DFT results

Within HLE16, Bi(Zr) in tetragonal ordered Hf0.75Zr0.25O2 in I-42m (1 in 5) is found to have a cell spin magnetic moment of 0.998 Bohr magnetons and a maximum atom-resolved spin moment of 0.159 Bohr magnetons.